At the PBEsol level, In2LuN5Sc2 (Imm2, #44) shows a minimum optical phonon frequency ω_min at the Γ point (imaginary modes negative) of 92.33 1/cm.